Relaxed structures from a DFT study of an adlayer of CuCp on Al/Cu-terminated η2-CuAl(001) (axes b < c < a)

They can include metastable forms and reference structures, such as a clean host or a free molecule. Learned potentials proposed many of the starting structures, and made any amorphous part.

A slab (Al60C25Cu60H25), relaxed in rev-vdW-DF2 with the first 80 atoms held:
170
Lattice="11.861 0 0 -5.7262 10.3872 0 0 0 32.5" pbc="T T F"
Al 3.222 1.439 6
Cu 5.719 1.651 6.026
Al -0.295 3.516 6
Cu 2.202 3.728 6.026
Al 8.048 5.594 6
Cu -1.315 5.806 6.026
Al 4.531 7.671 6
Cu 7.028 7.883 6.026
Al 1.013 9.749 6
Cu 3.511 9.961 6.026
Al 8.217 1.863 6.053
Al 4.699 3.94 6.053
Al 1.182 6.018 6.053
Al -2.335 8.095 6.053
Al 6.008 10.173 6.053
Cu 1.074 1.818 7.314
Cu 9.417 3.895 7.314
Cu 5.9 5.973 7.314
Cu 2.382 8.05 7.314
Cu -1.135 10.128 7.314
Cu 10.333 1.429 7.399
Cu 6.815 3.507 7.399
Cu 3.298 5.584 7.399
Cu -0.219 7.662 7.399
Cu -3.737 9.739 7.399
Al 5.745 1.694 8.638
Al 2.228 3.772 8.638
Al -1.29 5.849 8.638
Al 7.054 7.926 8.638
Al 3.536 10.004 8.638
Al 2.954 0.985 8.86
Al -0.563 3.063 8.86
Al 7.78 5.14 8.86
Al 4.263 7.217 8.86
Al 0.745 9.295 8.86
Al 0.163 0.276 9.083
Al 8.507 2.353 9.083
Al 4.989 4.431 9.083
Al 1.472 6.508 9.083
Al -2.046 8.586 9.083
Cu 7.436 0.541 10.321
Cu 3.919 2.618 10.321
Cu 0.401 4.696 10.321
Cu -3.116 6.773 10.321
Cu 5.227 8.851 10.321
Cu 4.834 0.152 10.406
Cu 1.317 2.229 10.406
Cu -2.201 4.307 10.406
Cu 6.143 6.384 10.406
Cu 2.625 8.462 10.406
Al 9.552 0.107 11.668
Cu 0.189 0.319 11.694
Al 2.686 0.531 11.72
Al 6.035 2.185 11.668
Cu 8.532 2.397 11.694
Al -0.832 2.608 11.72
Al 2.517 4.262 11.668
Cu 5.015 4.474 11.694
Al 7.512 4.686 11.72
Al -1 6.34 11.668
Cu 1.497 6.551 11.694
Al 3.995 6.763 11.72
Al -4.518 8.417 11.668
Cu -2.02 8.629 11.694
Al 0.477 8.841 11.72
Cu 7.404 0.486 12.982
Cu 3.886 2.564 12.982
Cu 0.369 4.641 12.982
Cu -3.148 6.718 12.982
Cu 5.195 8.796 12.982
Cu 4.802 0.097 13.067
Cu 1.284 2.175 13.067
Cu -2.233 4.252 13.067
Cu 6.111 6.33 13.067
Cu 2.593 8.407 13.067
Al 0.214 0.362 14.305
Al 8.557 2.44 14.305
Al 5.04 4.517 14.305
Al 1.523 6.595 14.305
Al -1.995 8.672 14.305
Al 2.256 3.831 14.526
Al 5.775 1.705 14.606
Al -1.293 5.876 14.567
Al 7.085 7.95 14.568
Al 3.556 10.056 14.55
Al 2.977 1.015 14.739
Al -0.545 3.087 14.7
Al 7.781 5.144 14.676
Al 4.279 7.264 14.747
Al 0.778 9.322 14.731
Cu 10.207 1.332 16.006
Cu 4.144 2.999 16.018
Cu -0.303 7.512 16.025
Cu 6.758 3.355 16.073
Cu 0.65 5.075 16.097
Cu 3.232 5.433 16.056
Cu -2.89 7.228 16.138
Cu 5.498 9.23 16.081
Cu -3.832 9.604 16.067
Cu 7.667 1.011 16.223
Cu 7.889 5.304 17.125
Al 1.917 7.212 17.113
Al -1.632 9.313 17.136
Cu -0.53 3.221 17.197
Al 5.435 5.119 17.201
Cu 0.829 9.459 17.233
Al 0.551 0.944 17.254
Cu 3.037 1.137 17.276
Cu 4.379 7.347 17.272
Al 3.298 9.636 17.333
Al 1.946 3.392 17.426
Al -1.506 5.49 17.386
Al 8.823 3.077 17.532
Al 6.897 7.521 17.596
Al 5.569 1.33 17.686
Cu 10.265 1.269 18.491
Cu 4.229 3.199 18.45
Cu -0.291 7.47 18.516
Cu 5.38 9.335 18.589
H 1.768 5.041 19.079
H 7.356 2.649 19.49
C 2.273 4.16 19.489
H -3.354 7.782 19.526
C 8.439 2.719 19.685
C 7.443 7.888 19.748
H 4.2 5.217 20.027
H 1.236 9.621 19.979
H 0.578 2.8 20.058
C 3.601 4.307 20.088
H 8.72 4.904 20.116
C -5.01 9.173 20.104
H -4.484 10.128 20.061
C 9.16 1.561 20.234
H 2.289 7.141 20.155
C 1.232 7.393 20.227
C 0.683 8.706 20.163
H 8.735 0.561 20.313
Cu 5.182 1.908 20.262
C 1.592 3.145 20.256
C 9.036 3.879 20.295
H 6.798 5.8 20.308
C 6.629 6.875 20.366
C -0.724 8.616 20.372
H -1.413 9.458 20.412
C 0.164 6.486 20.481
H 0.255 5.415 20.623
C -1.045 7.239 20.573
H -2.019 6.837 20.835
C 5.66 8.899 20.824
C 5.536 7.486 20.971
C 10.176 2.064 21.076
C 3.696 3.351 21.146
C -1.763 3.477 21.099
C 2.458 2.643 21.216
H 5.015 9.637 21.296
H 6.837 0.471 21.488
H 4.717 6.981 21.481
H 10.878 1.465 21.655
H -1.106 4.128 21.671
C 6.149 1.195 21.925
H 2.252 1.833 21.914
H 4.453 3.373 21.939
H 7.535 2.955 22.248
C 6.646 2.408 22.552
H -1.278 10.236 22.586
C 5.008 0.772 22.722
C 5.816 2.719 23.618
C 4.803 1.71 23.722
H 5.913 3.585 24.272
H 4.006 1.691 24.464

A slab (Al60C25Cu60H25), relaxed in rev-vdW-DF2 with the first 80 atoms held:
170
Lattice="11.861 0 0 -5.7262 10.3872 0 0 0 32.5" pbc="T T F"
Al 3.222 1.439 6
Cu 5.719 1.651 6.026
Al -0.295 3.516 6
Cu 2.202 3.728 6.026
Al 8.048 5.594 6
Cu -1.315 5.806 6.026
Al 4.531 7.671 6
Cu 7.028 7.883 6.026
Al 1.013 9.749 6
Cu 3.511 9.961 6.026
Al 8.217 1.863 6.053
Al 4.699 3.94 6.053
Al 1.182 6.018 6.053
Al -2.335 8.095 6.053
Al 6.008 10.173 6.053
Cu 1.074 1.818 7.314
Cu 9.417 3.895 7.314
Cu 5.9 5.973 7.314
Cu 2.382 8.05 7.314
Cu -1.135 10.128 7.314
Cu 10.333 1.429 7.399
Cu 6.815 3.507 7.399
Cu 3.298 5.584 7.399
Cu -0.219 7.662 7.399
Cu -3.737 9.739 7.399
Al 5.745 1.694 8.638
Al 2.228 3.772 8.638
Al -1.29 5.849 8.638
Al 7.054 7.926 8.638
Al 3.536 10.004 8.638
Al 2.954 0.985 8.86
Al -0.563 3.063 8.86
Al 7.78 5.14 8.86
Al 4.263 7.217 8.86
Al 0.745 9.295 8.86
Al 0.163 0.276 9.083
Al 8.507 2.353 9.083
Al 4.989 4.431 9.083
Al 1.472 6.508 9.083
Al -2.046 8.586 9.083
Cu 7.436 0.541 10.321
Cu 3.919 2.618 10.321
Cu 0.401 4.696 10.321
Cu -3.116 6.773 10.321
Cu 5.227 8.851 10.321
Cu 4.834 0.152 10.406
Cu 1.317 2.229 10.406
Cu -2.201 4.307 10.406
Cu 6.143 6.384 10.406
Cu 2.625 8.462 10.406
Al 9.552 0.107 11.668
Cu 0.189 0.319 11.694
Al 2.686 0.531 11.72
Al 6.035 2.185 11.668
Cu 8.532 2.397 11.694
Al -0.832 2.608 11.72
Al 2.517 4.262 11.668
Cu 5.015 4.474 11.694
Al 7.512 4.686 11.72
Al -1 6.34 11.668
Cu 1.497 6.551 11.694
Al 3.995 6.763 11.72
Al -4.518 8.417 11.668
Cu -2.02 8.629 11.694
Al 0.477 8.841 11.72
Cu 7.404 0.486 12.982
Cu 3.886 2.564 12.982
Cu 0.369 4.641 12.982
Cu -3.148 6.718 12.982
Cu 5.195 8.796 12.982
Cu 4.802 0.097 13.067
Cu 1.284 2.175 13.067
Cu -2.233 4.252 13.067
Cu 6.111 6.33 13.067
Cu 2.593 8.407 13.067
Al 0.214 0.362 14.305
Al 8.557 2.44 14.305
Al 5.04 4.517 14.305
Al 1.523 6.595 14.305
Al -1.995 8.672 14.305
Al 5.779 1.759 14.522
Al 2.233 3.824 14.565
Al -1.263 5.87 14.563
Al 7.092 7.956 14.559
Al 3.56 10.041 14.562
Al 2.997 1.017 14.733
Al -0.548 3.11 14.738
Al 7.782 5.134 14.655
Al 0.765 9.335 14.719
Al 4.266 7.273 14.775
Cu 10.205 1.323 16.029
Cu 3.188 5.466 16.037
Cu -0.275 7.518 15.982
Cu -3.833 9.617 16.037
Cu 7.681 0.957 16.145
Cu 4.11 3.048 16.081
Cu 6.748 3.334 16.06
Cu -2.863 7.213 16.119
Cu 5.484 9.233 16.084
Cu 0.654 5.098 16.223
Cu 7.859 5.281 17.073
Cu -0.534 3.196 17.242
Al 5.392 5.124 17.157
Al -1.687 9.3 17.197
Cu 0.825 9.41 17.238
Al 0.546 0.898 17.302
Cu 3.005 1.164 17.254
Al 5.523 1.252 17.285
Al 1.868 7.131 17.339
Cu 4.344 7.346 17.312
Al -1.551 5.444 17.395
Al 3.284 9.672 17.411
Al 6.873 7.524 17.507
Al 8.78 3.045 17.552
Al 1.944 3.42 17.586
Cu -0.542 7.487 18.41
Cu 10.299 1.267 18.532
Cu 4.415 3.069 18.496
Cu 5.351 9.287 18.648
H -3.158 7.652 19.266
Cu 3.181 8.127 19.401
C -4.225 7.743 19.496
H 7.181 3.183 19.602
C 8.252 3.01 19.74
C 2.175 3.992 19.747
H 1.346 4.705 19.674
H 3.901 5.452 19.743
H -4.285 9.972 19.814
C 3.553 4.434 19.919
C -4.803 9.02 19.913
C 8.8 1.7 20.048
H 8.23 0.774 20.051
H 7.095 5.654 20.138
H -1.179 10.226 20.122
C 9.188 3.976 20.243
H -2.783 5.057 20.201
C 6.908 6.724 20.208
H 0.254 7.989 20.229
C -0.84 7.995 20.339
C 2.069 2.727 20.442
H 1.158 2.135 20.518
C 10.075 1.9 20.642
C 4.252 3.415 20.613
C -1.457 9.291 20.608
C -1.562 3.307 20.743
H 1.506 6.683 20.739
H 1.429 9.428 20.688
C 5.975 8.734 20.774
C 3.317 2.367 20.926
C 5.9 7.312 20.946
H 5.268 3.495 21.003
H 10.682 1.126 21.109
H -0.663 3.772 21.148
C 2.212 7.361 21.213
C 2.195 8.815 21.165
C -1.407 7.07 21.298
H 5.393 9.45 21.35
H -1.089 6.04 21.435
H 3.568 1.45 21.451
H 5.172 6.805 21.569
C -2.368 9.12 21.631
C -2.346 7.746 22.05
H -3.004 9.886 22.073
C 2.99 6.989 22.338
C 2.971 9.271 22.267
H 3.135 10.316 22.528
H 3.185 5.963 22.65
H -2.958 7.323 22.846
C 3.439 8.156 22.98
H 4.068 8.189 23.87

A slab (Al60C25Cu60H25), relaxed in rev-vdW-DF2 with the first 80 atoms held:
170
Lattice="11.861 0 0 -5.7262 10.3872 0 0 0 32.5" pbc="T T F"
Al 3.222 1.439 6
Cu 5.719 1.651 6.026
Al -0.295 3.516 6
Cu 2.202 3.728 6.026
Al 8.048 5.594 6
Cu -1.315 5.806 6.026
Al 4.531 7.671 6
Cu 7.028 7.883 6.026
Al 1.013 9.749 6
Cu 3.511 9.961 6.026
Al 8.217 1.863 6.053
Al 4.699 3.94 6.053
Al 1.182 6.018 6.053
Al -2.335 8.095 6.053
Al 6.008 10.173 6.053
Cu 1.074 1.818 7.314
Cu 9.417 3.895 7.314
Cu 5.9 5.973 7.314
Cu 2.382 8.05 7.314
Cu -1.135 10.128 7.314
Cu 10.333 1.429 7.399
Cu 6.815 3.507 7.399
Cu 3.298 5.584 7.399
Cu -0.219 7.662 7.399
Cu -3.737 9.739 7.399
Al 5.745 1.694 8.638
Al 2.228 3.772 8.638
Al -1.29 5.849 8.638
Al 7.054 7.926 8.638
Al 3.536 10.004 8.638
Al 2.954 0.985 8.86
Al -0.563 3.063 8.86
Al 7.78 5.14 8.86
Al 4.263 7.217 8.86
Al 0.745 9.295 8.86
Al 0.163 0.276 9.083
Al 8.507 2.353 9.083
Al 4.989 4.431 9.083
Al 1.472 6.508 9.083
Al -2.046 8.586 9.083
Cu 7.436 0.541 10.321
Cu 3.919 2.618 10.321
Cu 0.401 4.696 10.321
Cu -3.116 6.773 10.321
Cu 5.227 8.851 10.321
Cu 4.834 0.152 10.406
Cu 1.317 2.229 10.406
Cu -2.201 4.307 10.406
Cu 6.143 6.384 10.406
Cu 2.625 8.462 10.406
Al 9.552 0.107 11.668
Cu 0.189 0.319 11.694
Al 2.686 0.531 11.72
Al 6.035 2.185 11.668
Cu 8.532 2.397 11.694
Al -0.832 2.608 11.72
Al 2.517 4.262 11.668
Cu 5.015 4.474 11.694
Al 7.512 4.686 11.72
Al -1 6.34 11.668
Cu 1.497 6.551 11.694
Al 3.995 6.763 11.72
Al -4.518 8.417 11.668
Cu -2.02 8.629 11.694
Al 0.477 8.841 11.72
Cu 7.404 0.486 12.982
Cu 3.886 2.564 12.982
Cu 0.369 4.641 12.982
Cu -3.148 6.718 12.982
Cu 5.195 8.796 12.982
Cu 4.802 0.097 13.067
Cu 1.284 2.175 13.067
Cu -2.233 4.252 13.067
Cu 6.111 6.33 13.067
Cu 2.593 8.407 13.067
Al 0.214 0.362 14.305
Al 8.557 2.44 14.305
Al 5.04 4.517 14.305
Al 1.523 6.595 14.305
Al -1.995 8.672 14.305
Al 5.781 1.757 14.521
Al 2.233 3.824 14.566
Al -1.26 5.866 14.561
Al 7.093 7.956 14.555
Al 3.562 10.039 14.562
Al 2.996 1.015 14.731
Al -0.547 3.109 14.741
Al 7.781 5.133 14.656
Al 0.765 9.335 14.718
Al 4.266 7.272 14.779
Cu 10.209 1.318 16.03
Cu 3.193 5.459 16.039
Cu -0.269 7.512 15.977
Cu -3.827 9.61 16.035
Cu 7.688 0.947 16.145
Cu 4.112 3.04 16.08
Cu 6.752 3.326 16.06
Cu -2.859 7.201 16.11
Cu 5.488 9.228 16.086
Cu 0.658 5.093 16.231
Cu 7.865 5.269 17.074
Cu -0.531 3.186 17.248
Al 5.396 5.111 17.163
Al -1.677 9.287 17.189
Cu 0.834 9.4 17.238
Al 0.551 0.887 17.305
Cu 3.012 1.15 17.251
Al 5.528 1.241 17.28
Al 1.88 7.124 17.343
Cu 4.356 7.334 17.317
Al -1.551 5.433 17.393
Al 3.292 9.652 17.414
Al 6.885 7.516 17.499
Al 8.784 3.031 17.558
Al 1.946 3.406 17.586
Cu -0.523 7.466 18.402
Cu 10.303 1.24 18.53
Cu 4.415 3.051 18.494
Cu 5.371 9.267 18.653
H -3.123 7.678 19.236
Cu 3.21 8.111 19.418
C -4.188 7.737 19.48
H 7.181 3.188 19.597
C 8.245 2.978 19.737
H 1.348 4.667 19.694
C 2.171 3.947 19.759
H 3.907 5.394 19.796
C 3.552 4.375 19.947
C -4.797 8.988 19.93
H -4.301 9.954 19.858
H 8.153 0.736 19.983
C 8.747 1.645 20.019
H 7.199 5.621 20.078
C 6.98 6.682 20.174
H 0.311 7.909 20.226
H -1.138 10.141 20.171
C 9.206 3.901 20.272
H -2.727 4.986 20.251
C -0.78 7.911 20.347
C 2.052 2.667 20.425
H 1.136 2.081 20.483
C 10.02 1.788 20.634
C 4.24 3.334 20.622
C -1.409 9.195 20.639
H 1.443 9.375 20.731
C -1.573 3.186 20.772
H 1.58 6.633 20.77
C 5.997 8.651 20.793
C 3.295 2.287 20.907
C 5.963 7.226 20.933
H 5.254 3.396 21.017
H 10.59 0.983 21.095
H -0.667 3.612 21.2
C 2.279 7.324 21.237
C 2.227 8.778 21.197
C -1.344 6.96 21.281
H 3.535 1.356 21.413
H -1.014 5.931 21.399
H 5.395 9.337 21.384
H 5.255 6.684 21.551
C -2.328 8.993 21.651
C -2.295 7.611 22.041
H -2.975 9.745 22.104
C 3.002 9.246 22.295
C 3.078 6.965 22.351
H 3.139 10.293 22.562
H 3.297 5.943 22.658
H -2.91 7.165 22.822
C 3.505 8.139 22.996
H 4.14 8.182 23.88

A slab (Al60C30Cu61H30), relaxed in rev-vdW-DF2 with the first 80 atoms held:
181
Lattice="11.861 0 0 -5.7262 10.3872 0 0 0 32.5" pbc="T T F"
Al 3.222 1.439 6
Cu 5.719 1.651 6.026
Al -0.295 3.516 6
Cu 2.202 3.728 6.026
Al 8.048 5.594 6
Cu -1.315 5.806 6.026
Al 4.531 7.671 6
Cu 7.028 7.883 6.026
Al 1.013 9.749 6
Cu 3.511 9.961 6.026
Al 8.217 1.863 6.053
Al 4.699 3.94 6.053
Al 1.182 6.018 6.053
Al -2.335 8.095 6.053
Al 6.008 10.173 6.053
Cu 1.074 1.818 7.314
Cu 9.417 3.895 7.314
Cu 5.9 5.973 7.314
Cu 2.382 8.05 7.314
Cu -1.135 10.128 7.314
Cu 10.333 1.429 7.399
Cu 6.815 3.507 7.399
Cu 3.298 5.584 7.399
Cu -0.219 7.662 7.399
Cu -3.737 9.739 7.399
Al 5.745 1.694 8.638
Al 2.228 3.772 8.638
Al -1.29 5.849 8.638
Al 7.054 7.926 8.638
Al 3.536 10.004 8.638
Al 2.954 0.985 8.86
Al -0.563 3.063 8.86
Al 7.78 5.14 8.86
Al 4.263 7.217 8.86
Al 0.745 9.295 8.86
Al 0.163 0.276 9.083
Al 8.507 2.353 9.083
Al 4.989 4.431 9.083
Al 1.472 6.508 9.083
Al -2.046 8.586 9.083
Cu 7.436 0.541 10.321
Cu 3.919 2.618 10.321
Cu 0.401 4.696 10.321
Cu -3.116 6.773 10.321
Cu 5.227 8.851 10.321
Cu 4.834 0.152 10.406
Cu 1.317 2.229 10.406
Cu -2.201 4.307 10.406
Cu 6.143 6.384 10.406
Cu 2.625 8.462 10.406
Al 9.552 0.107 11.668
Cu 0.189 0.319 11.694
Al 2.686 0.531 11.72
Al 6.035 2.185 11.668
Cu 8.532 2.397 11.694
Al -0.832 2.608 11.72
Al 2.517 4.262 11.668
Cu 5.015 4.474 11.694
Al 7.512 4.686 11.72
Al -1 6.34 11.668
Cu 1.497 6.551 11.694
Al 3.995 6.763 11.72
Al -4.518 8.417 11.668
Cu -2.02 8.629 11.694
Al 0.477 8.841 11.72
Cu 7.404 0.486 12.982
Cu 3.886 2.564 12.982
Cu 0.369 4.641 12.982
Cu -3.148 6.718 12.982
Cu 5.195 8.796 12.982
Cu 4.802 0.097 13.067
Cu 1.284 2.175 13.067
Cu -2.233 4.252 13.067
Cu 6.111 6.33 13.067
Cu 2.593 8.407 13.067
Al 0.214 0.362 14.305
Al 8.557 2.44 14.305
Al 5.04 4.517 14.305
Al 1.523 6.595 14.305
Al -1.995 8.672 14.305
Al 5.802 1.788 14.468
Al 3.568 10.035 14.545
Al 2.226 3.831 14.555
Al -1.29 5.857 14.603
Al 7.096 7.953 14.562
Al 3.02 1.006 14.749
Al -0.543 3.073 14.698
Al 7.77 5.148 14.686
Al 4.274 7.279 14.773
Al 0.745 9.335 14.751
Cu 10.201 1.305 16.016
Cu 4.111 3.04 16.017
Cu 3.224 5.46 16.016
Cu -0.297 7.508 16.043
Cu -3.813 9.605 16.029
Cu 7.683 0.916 16.107
Cu 6.745 3.326 16.076
Cu -2.874 7.192 16.147
Cu 5.504 9.228 16.089
Cu 0.63 5.103 16.168
Al 5.504 1.25 17.146
Cu 7.882 5.254 17.143
Al 0.555 0.947 17.23
Cu -0.564 3.217 17.175
Al 5.408 5.097 17.205
Cu 3.002 1.143 17.27
Al 1.95 7.173 17.254
Cu 4.396 7.351 17.325
Al -1.703 9.23 17.28
Cu 0.814 9.396 17.305
Al 3.289 9.645 17.394
Al 1.95 3.407 17.492
Al -1.531 5.506 17.541
Al 8.741 2.998 17.589
Al 6.909 7.517 17.55
Cu 10.329 1.36 18.527
Cu 4.399 2.995 18.479
Cu -0.214 7.431 18.561
Cu 5.41 9.396 18.611
H 7.214 1.592 19.126
H 1.813 5.23 19.055
Cu 4.416 0.589 19.237
H -3.293 7.838 19.341
C 2.323 4.343 19.437
H -0.795 4.657 19.464
Cu 3.298 8.077 19.476
C 8.068 2.071 19.609
C -4.342 8.062 19.561
H 4.336 5.33 19.692
C -1.044 5.706 19.708
H -4.136 10.313 19.661
C 3.741 4.419 19.808
C -4.744 9.433 19.877
H 8.624 5.588 20.084
H 9.112 0.181 20.23
C 9.147 1.274 20.203
H 7.198 4.018 20.237
H 0.658 3.121 20.333
C 1.714 3.394 20.328
H 0.757 9.972 20.261
C 7.951 3.247 20.401
C -2.278 5.945 20.431
H 6.752 6.125 20.443
H 1.045 6.22 20.439
C 6.719 7.212 20.417
H -1.707 8.848 20.435
C -0.015 6.422 20.49
C 3.954 3.431 20.8
C 6.057 9.36 20.805
H 1.534 8.214 20.949
C -1.398 9.766 20.926
C -0.071 10.343 20.866
C 2.704 2.814 21.107
C 5.82 7.982 21.124
C 9.677 2.042 21.274
H 4.889 3.246 21.327
H 5.577 10.203 21.294
C 8.947 3.236 21.388
C 2.522 8.049 21.392
C -2.029 6.715 21.545
H 2.565 5.776 21.645
C -0.634 6.99 21.602
H 2.566 2.015 21.828
H 5.076 7.612 21.822
H 10.482 1.735 21.941
C 5.794 0.802 21.998
C 2.807 6.761 22.035
H 9.138 4.021 22.115
C -2.022 10.269 22.105
H 6.676 1.393 22.239
H -2.777 7.092 22.242
H 2.807 10.122 22.265
H -0.128 7.554 22.384
C 2.962 9.052 22.36
H -3.028 10.015 22.437
C 4.612 0.731 22.758
C 3.415 6.993 23.248
C 3.504 8.417 23.454
H 4.418 1.28 23.679
H 3.763 6.229 23.943
H 3.911 8.902 24.34

A slab (Al60C30Cu61H30), relaxed in rev-vdW-DF2 with the first 80 atoms held:
181
Lattice="11.861 0 0 -5.7262 10.3872 0 0 0 32.5" pbc="T T F"
Al 3.222 1.439 6
Cu 5.719 1.651 6.026
Al -0.295 3.516 6
Cu 2.202 3.728 6.026
Al 8.048 5.594 6
Cu -1.315 5.806 6.026
Al 4.531 7.671 6
Cu 7.028 7.883 6.026
Al 1.013 9.749 6
Cu 3.511 9.961 6.026
Al 8.217 1.863 6.053
Al 4.699 3.94 6.053
Al 1.182 6.018 6.053
Al -2.335 8.095 6.053
Al 6.008 10.173 6.053
Cu 1.074 1.818 7.314
Cu 9.417 3.895 7.314
Cu 5.9 5.973 7.314
Cu 2.382 8.05 7.314
Cu -1.135 10.128 7.314
Cu 10.333 1.429 7.399
Cu 6.815 3.507 7.399
Cu 3.298 5.584 7.399
Cu -0.219 7.662 7.399
Cu -3.737 9.739 7.399
Al 5.745 1.694 8.638
Al 2.228 3.772 8.638
Al -1.29 5.849 8.638
Al 7.054 7.926 8.638
Al 3.536 10.004 8.638
Al 2.954 0.985 8.86
Al -0.563 3.063 8.86
Al 7.78 5.14 8.86
Al 4.263 7.217 8.86
Al 0.745 9.295 8.86
Al 0.163 0.276 9.083
Al 8.507 2.353 9.083
Al 4.989 4.431 9.083
Al 1.472 6.508 9.083
Al -2.046 8.586 9.083
Cu 7.436 0.541 10.321
Cu 3.919 2.618 10.321
Cu 0.401 4.696 10.321
Cu -3.116 6.773 10.321
Cu 5.227 8.851 10.321
Cu 4.834 0.152 10.406
Cu 1.317 2.229 10.406
Cu -2.201 4.307 10.406
Cu 6.143 6.384 10.406
Cu 2.625 8.462 10.406
Al 9.552 0.107 11.668
Cu 0.189 0.319 11.694
Al 2.686 0.531 11.72
Al 6.035 2.185 11.668
Cu 8.532 2.397 11.694
Al -0.832 2.608 11.72
Al 2.517 4.262 11.668
Cu 5.015 4.474 11.694
Al 7.512 4.686 11.72
Al -1 6.34 11.668
Cu 1.497 6.551 11.694
Al 3.995 6.763 11.72
Al -4.518 8.417 11.668
Cu -2.02 8.629 11.694
Al 0.477 8.841 11.72
Cu 7.404 0.486 12.982
Cu 3.886 2.564 12.982
Cu 0.369 4.641 12.982
Cu -3.148 6.718 12.982
Cu 5.195 8.796 12.982
Cu 4.802 0.097 13.067
Cu 1.284 2.175 13.067
Cu -2.233 4.252 13.067
Cu 6.111 6.33 13.067
Cu 2.593 8.407 13.067
Al 0.214 0.362 14.305
Al 8.557 2.44 14.305
Al 5.04 4.517 14.305
Al 1.523 6.595 14.305
Al -1.995 8.672 14.305
Al 5.799 1.795 14.467
Al -1.262 5.91 14.522
Al 3.563 10.03 14.548
Al 2.242 3.817 14.56
Al 7.082 7.96 14.558
Al -0.555 3.091 14.708
Al 7.8 5.148 14.699
Al 3.031 1.016 14.768
Al 4.272 7.277 14.778
Al 0.745 9.336 14.762
Cu 10.201 1.303 16.013
Cu 3.203 5.469 16.032
Cu -3.822 9.615 16.015
Cu 7.68 0.91 16.105
Cu 4.107 3.054 16.08
Cu 6.741 3.337 16.071
Cu 0.643 5.077 16.122
Cu -2.898 7.195 16.128
Cu -0.298 7.5 16.058
Cu 5.486 9.231 16.1
Al 5.517 1.247 17.126
Al 0.562 0.948 17.222
Cu -0.539 3.193 17.196
Al 5.366 5.082 17.232
Cu 7.815 5.289 17.163
Cu 3.016 1.119 17.312
Al -1.579 5.406 17.258
Cu 4.366 7.349 17.333
Al -1.721 9.192 17.263
Cu 0.789 9.368 17.33
Al 1.898 7.123 17.355
Al 3.255 9.634 17.394
Al 8.757 3.012 17.544
Al 1.956 3.429 17.536
Al 6.89 7.566 17.545
Cu 10.306 1.331 18.507
Cu 4.391 2.891 18.56
Cu -0.33 7.211 18.585
Cu 5.344 9.37 18.641
Cu 4.59 0.37 19.177
H 7.208 1.889 19.201
H 1.599 5.217 19.297
H -3.297 8.161 19.297
C 2.191 4.316 19.5
H -0.636 4.854 19.542
Cu 3.205 8.046 19.47
C -4.36 8.287 19.532
C 8.153 2.291 19.58
H 4.195 5.346 19.648
H -2.927 6.197 19.582
H 1.434 0.155 19.7
C 3.624 4.425 19.788
C -4.844 9.62 19.895
H 7.596 4.394 20.076
C -0.776 5.807 20.072
H 1.18 10.124 20.135
C 9.149 1.407 20.203
H 9.023 0.325 20.283
C 1.693 3.251 20.339
C 8.234 3.536 20.28
C -2.12 6.322 20.296
H 0.649 2.939 20.387
H 6.917 6.282 20.395
C 6.788 7.362 20.388
H -0.979 8.572 20.506
C 6.032 0.023 20.72
C 3.956 3.38 20.682
C 5.994 9.449 20.854
C -0.866 9.587 20.884
C 2.753 2.662 21.005
H 1.463 7.865 21.008
C 5.857 8.055 21.136
C 9.82 2.179 21.184
H 4.919 3.244 21.17
C 9.267 3.472 21.219
C -0.092 5.975 21.345
C 2.496 7.888 21.389
H 5.459 10.238 21.373
H 0.907 5.626 21.568
C -2.199 6.823 21.585
H 2.703 1.796 21.658
H 2.884 5.667 21.745
C 6.016 0.994 21.761
H 10.608 1.823 21.848
H 5.148 7.618 21.832
H 6.772 1.763 21.921
H -2.261 4.282 21.863
H -3.066 7.308 22.031
C -1.578 10.091 22.015
C 2.975 6.692 22.092
H 2.53 10.031 22.147
C -0.944 6.599 22.232
C 2.83 8.997 22.288
H -2.517 9.691 22.395
C 4.875 0.778 22.553
H -0.695 6.893 23.251
C 3.558 7.068 23.279
H 4.582 1.377 23.414
C 3.47 8.502 23.4
H 4.016 6.398 24.006
H 3.825 9.089 24.247
